{"compound": "sinoite (Si2ON2)", "system": "interstitial phosphorus atom (P_i)", "method": "r2SCAN with HSE06 band edges", "remark": "a lower state may be missing", "ZPL for capture of a valence-band hole (initial charge state -1) [eV]": 3.47, "E_rel (h⁺ capture at q = -1) [eV]": 1.07, "mean phonon energy ħω for hole capture at q = -1 [meV]": 67, "lower bound on the electron–phonon coupling strength (Huang–Rhys S) for hole capture at defect charge -1": 15.8, "classical barrier for nonradiative hole capture in charge state -1 [eV]": 1.36, "PL FWHM (300 K, hole capture, initial charge -1) [eV]": 0.68}
{"compound": "wurtzite AlN", "system": "phosphorus-for-nitrogen substitution (P_N)", "method": "r2SCAN with HSE06 band edges", "zero-phonon transition energy for electron capture by the q = +1 defect [eV]": 4.45, "relaxation energy for electron capture in charge state +1 [eV]": 0.70, "average phonon energy for electron capture in charge state +1 [meV]": 73, "S (Huang–Rhys, lower bound) for e⁻ capture at q = +1": 9.6, "classical energy barrier to non-radiative electron capture by the defect in charge state +1 [eV]": 5.04, "spectral width of the emission at T = 300 K (e⁻ capture, initial q = +1) [eV]": 0.56}
{"compound": "GeSi3", "space_group": "P-4m2", "system": "rhenium-for-silicon substitution (Re_Si), at the 1c lattice site of an ordered alloy, surrounded by 4 silicon atoms averaging 2.36 Å from the site", "method": "DD-RSH-CAM", "remark": "this method missed its lab check on levels", "zero-phonon transition energy for electron capture by the q = 0 defect [eV]": 0.59, "relaxation energy for electron capture in charge state 0 [eV]": 0.05, "luminescence peak if a centre of charge 0 captures an electron radiatively [eV]": 0.54, "spectral width of the emission at T = 300 K (e⁻ capture, initial q = 0) [eV]": 0.12}
{"compound": "monoclinic HfO2", "space_group": "P21/c", "system": "B on O's site, on the 4e site with 3 Hf + 1 O neighbours at a mean 2.19 Å", "method": "r2SCAN with HSE06 band edges", "zero-phonon transition energy for electron capture by the q = +4 defect [eV]": 2.95, "relaxation energy for electron capture in charge state +4 [eV]": 1.74, "spectral width of the emission at T = 300 K (e⁻ capture, initial q = +4) [eV]": 0.73}